Calculated properties

InGaZnO4 (amorphous), O atom (bonded to 1 In and 2 Ga; 2.68 Å from the defect) at an O vacancy (charge +2; the missing O was bonded to 1 In, 1 Ga and 1 Zn; nearest metals Ga at 2.3 Å, In at 2.5 Å, Zn at 2.7 Å, Ga at 2.7 Å and Ga at 3.2 Å) | r2SCAN (remark: such values missed their lab check; a learned potential made the glass) | C_Q(¹⁷O): 6.25 MHz | asymmetry parameter η of the electric field gradient tensor: 0.27